Computed values

crystal; space group; case; method; remark; result
pair of neutral Cu and Pb atoms in vacuum; -; energies in the center-of-mass system, collision at zero impact parameter, lowest state found; scalar-relativistic MP2; "not checked against measurements; lacks spin-orbit coupling, which matters here"; "distance of closest approach at 1 eV 1.905 angstrom; distance of closest approach at 3 eV 1.807 angstrom; distance of closest approach at 10 eV 1.624 angstrom; distance of closest approach at 30 eV 1.403 angstrom; distance of closest approach at 100 eV 1.147 angstrom; distance of closest approach at 300 eV 0.911 angstrom"
amorphous InGaZnO4 cooled from the melt at 270 K/ps; -; "O atom (bonded to 1 In, 1 Ga and 1 Zn; 3.59 Å from the defect) at interstitial H (charge +1; as a hydroxyl; nearest metals Ga at 2.3 Å, Zn at 2.5 Å, Zn at 2.6 Å, Ga at 2.6 Å and Zn at 2.8 Å)"; HSE06 on r2SCAN geometries; "such values missed their lab check; a learned potential made the glass; includes a lasting rearrangement of the glass"; ¹⁷O quadrupole coupling constant (C_Q) 5.20 MHz
the hcp Ru(0001) / 15 atomic planes of Ta-terminated rock-salt TaN(111) / hcp Ru(0001) junction; -; listed from the bottom up, matched at 4:3:4 surface cells, strained by up to 0.3%, each crystal's close-packed rows turned from the last one's by 30° then 30°; LAK + Landauer transport; "the same calculation in r2SCAN missed its lab check on sharp joins of pure metals; an idealized interface; a lower structure may exist"; "specific resistance (resistance × area) 2.26 fΩ m²; average electron reflection coefficient 79.1 %; conductance per area from the Landauer formula 0.3495 ×10¹⁵ S/m²"
bare wurtzite ZnO(10-10); -; reaction Zn(tfac)2* + 2 H* (on O) → Zn vacancy holding 2 H + Zn(tfac)2(g) (tfac = trifluoroacetylacetonate) at a top Zn atom (originally bonded to 3 O), 1.34 nm² cell; HSE06-D3(BJ)//r2SCAN+rVV10; "not checked against measurements; a state may be metastable; crowded by its periodic images"; ΔE_des of the etch product 3.07 eV
wurtzite Al0.67Sc0.33N(0001) capacitor with short-circuited Al(111) electrodes; -; 8 cation planes thick, ordered alloy with zigzag chains of the rarer cation, fcc Al strained to fit the film, abrupt single-domain model, with 1/3 O added for each outermost cation at its top interface; r2SCAN+rVV10; "not checked against measurements; an electrode reconstructed"; "interface-averaged electron Schottky barrier in the up-polarized state minus that in the down-polarized state -0.63 eV; energy difference between polarization states (up minus down) -0.14 J/m^2; top-electrode voltage that equalises the energies of the two polarisation states (to first order) 0.07 V"
single Mn atom on freestanding 1H-MoTe2 monolayer with an Te divacancy formed by removing the top and bottom Te atoms of one column; -; -; HSE06+rVV10 on r2SCAN+rVV10 geometries; "not checked against measurements; assumes that the spin changes freely; leaving the opening costs more"; through-plane migration barrier across the sheet from the deepest site 1.03 eV
4H-SiC; P63mc; Al on Si's site next to C on Si's site, 4H polytype, charge -1, C1 symmetry, local vibrational mode: the highest of 3, mostly of atoms other than the defect's C, in a phonon gap; DFT-r2SCAN; its lab check passed, but had no case like this; "wave number within the harmonic approximation 702 cm^-1; harmonic frequency with ¹³C substituted for ¹²C at the defect C atom 701 cm^-1"
α-SiO2(0001) (quartz) with 9.7 geminal Si–OH groups per nm²; -; "C atom (bonded to 3 H and Al; one of 2 alike) of intact adsorbed AlMe2(OiPr), at a coverage of 0.70/nm²"; HSE06 ΔSCF on r2SCAN+rVV10 geometries; its lab check passed, but had no case like this; C 1s core-electron binding energy (CEBE) from the adsorbate-free substrate's vacuum level on a scale anchored to one measured line 288.60 eV
process e⁻ + B(PH3) → B⁻ + PH3 (DEA, gas phase); -; -; PBE0-D3(BJ)//ωB97X-D3(BJ); "not checked against measurements; a ground state's spin is unsure"; thermodynamic threshold (T = 0 K) 0.23 eV
pair of neutral Mg and Cu atoms in vacuum; -; for the lowest-energy unrestricted determinant found; scalar-relativistic r2SCAN; -; "⟨S**2⟩ at r = 0.45 Å 0.75; ⟨S**2⟩ at r = 0.5 Å 3.75; ⟨S**2⟩ at r = 0.6 Å 3.75; ⟨S**2⟩ at r = 0.7 Å 3.75; ⟨S**2⟩ at r = 0.8 Å 3.75; ⟨S**2⟩ at r = 0.9 Å 1.26"
orthorhombic Ir3Si5Y2; Ibam, no. 72; relaxed using the r2SCAN functional, c the shortest axis and b the longest; LAK; -; "specific Sharvin conductance, (001) plane 0.293 ×10¹⁵ S/m²; specific Sharvin conductance, (100) plane 0.221 ×10¹⁵ S/m²; specific Sharvin conductance, (010) plane 0.239 ×10¹⁵ S/m²; specific Sharvin conductance, (110) plane 0.240 ×10¹⁵ S/m²; specific Sharvin conductance, (101) plane 0.280 ×10¹⁵ S/m²; specific Sharvin conductance, (011) plane 0.284 ×10¹⁵ S/m²"
gas-phase addition pathway from MoOCl4 + CH3OH to Mo(CH3O)(OH)Cl4; -; -; transition-state theory with Eckart tunneling on r2SCAN-D4//ωB97X-D3(BJ) (ωB97X-V for some structures); "not checked against measurements; may be far slower at low pressure"; "log₁₀[k_∞(100 °C)/(cm³ molec⁻¹ s⁻¹)] -23.1; log₁₀[k_∞(200 °C)/(cm³ molec⁻¹ s⁻¹)] -21.4; log₁₀[k_∞(300 °C)/(cm³ molec⁻¹ s⁻¹)] -20.2; log₁₀[k_∞(400 °C)/(cm³ molec⁻¹ s⁻¹)] -19.3"
reaction C2H4* + O* → CH2CH* + OH* on the Rh(111) surface; -; -; optB88-vdW//rev-vdW-DF2; the same calculation in rev-vdW-DF2 missed its lab check; E_TS − E_IS, with the reactants adsorbed separately as the initial state 1.53 eV
amorphous ternary oxide containing indium and zinc in a mole ratio of 1 to 1; -; In atom (bonded to 5 O at 2.13 to 2.22 Å), defect-free, melt-quenched sample 4; HSE06 on r2SCAN geometries; "such values missed their lab check, which had only other elements; a learned potential made the glass"; C_Q (e²qQ/h) of ¹¹⁵In 258 MHz
a free-standing (001) film of 6 cation layers cut from polar orthorhombic (Pca21) HfO2; -; polar axis c, 1×2 cell, with 2 × (OH⁻ added on the positive face and H⁺ added on the negative face), doped with 1 Ca for Hf and 1 O vacancy per 52 Å² cell, dopants in the middle layers; r2SCAN+rVV10; not checked against measurements; solution energy (taking up rock-salt CaO and giving off monoclinic HfO2) 0.017 eV per Ca
surface-bound SiN on aluminum-terminated RuAl(100); -; -; rev-vdW-DF2; -; "minimum bond length from adsorbed-species nitrogen to surface aluminum 1.89 angstrom; minimum bond length from adsorbed-species nitrogen to surface ruthenium 2.42 angstrom; minimum bond length from adsorbed-species silicon to surface aluminum 2.42 angstrom; minimum bond length from adsorbed-species silicon to surface ruthenium 2.83 angstrom; d_N–Si of the adsorbed species 1.76 angstrom"
CH3NHCHCH2 adsorbed on the Ni (111) facet; -; -; detailed balance with unit sticking on rev-vdW-DF2; this method missed its lab check on binding energies; "log10 k_des(200 °C) in s⁻¹ 2.2; log10 k_des(300 °C) in s⁻¹ 5.0; log10 k_des(400 °C) in s⁻¹ 6.9"
gaseous IrO3; -; name: iridium trioxide; B2GP-PLYP-D3(BJ)//ωB97X-D3(BJ); "not checked against measurements; the double hybrid and the other functionals disagree; spin-contaminated"; "ionisation energy (vertical) 9.21 eV; IP_ad 9.27 eV"
Zr (hcp) bicrystal with a (20-23) symmetric tilt boundary, rotation axis [1-210]; -; -; RPBE; "not checked against measurements; the work of separation may be too high; may depend on the cell's size"; work of separation per unit area 2.58 J/m^2
PH2⁻ + SH channel of dissociative attachment to PH2(SH) in the gas phase; -; -; B2GP-PLYP-D3(BJ)//ωB97X-D3(BJ); not checked against measurements; thermodynamic threshold (T = 0 K) 1.60 eV
a-Si3N4 (NH2 areal density = 4.3 nm⁻², NH areal density = 4.3 nm⁻²); -; "etch step (*N)Si(OH)3 + H2O(g) → *NH + Si(OH)4(g) (H2O breaking the last Si-N back bond; once the site has reacted with 2 H2O), initial d(Si-O) = 1.62, 1.64, 1.64 Å and d(Si-N) = 1.75 Å at the reacting Si, 1.75 Å bond broken, cell area 1.16 nm²"; RPBE//r2SCAN+rVV10; "r2SCAN+rVV10 missed its lab check on barriers; its edge-sharing tetrahedra may be unusually reactive; one patch of a glass that a learned potential made; one site of one small amorphous model; the surface is metastable, as it has a lower form"; "barrier height ΔE‡ above the adsorbed pre-reaction complex 1.70 eV; ΔE‡ measured from the separated reactants 1.60 eV; energy barrier for the back reaction from the adsorbed product complex 2.43 eV"
amorphous Al2O3 with 7.2 OH per nm²; -; etch step *Al + *OH + HF(g) + H2O(g) → *Al-F + H2O(g) + H2O(g) (HF turning OH into H2O, with H2O as the proton's relay), 1.11 nm² cell; r2SCAN+rVV10; "not checked against measurements; a lower path may exist; one patch of a glass that a learned potential made; the surface is metastable, as it has a lower form"; "barrier height measured from the adsorbed state 0.48 eV; energy of the TS referenced to the separated reactants -1.18 eV; energy barrier of the back reaction from the adsorbed products 0.50 eV"
Y,Gd-codoped polar orthorhombic (Pca2_1) ZrO2 with Y on 6.25% and Gd on 6.25% of the cation sites and compensating vacancies on 3.12% of the O sites; -; unstressed, disorder represented by a single Zr28Y2Gd2O62 quasirandom cell; DFT (LDA); a more distorted form of the stress-free polar phase is lower; "mean static dielectric constant at fixed strain 30.7; clamped static relative permittivity along a (long axis) 20.7; ε_b at fixed strain (static) 26.3; polar-axis (c) static dielectric constant, strain-clamped 45.0"
anatase titanium dioxide; I41/amd, no. 141; Va_Ti, charge-state-specific ground-state geometry; DD-r2SCAN; "a doubtful state; not checked against measurements"; V_rel (q = 0) 6.7 Å^3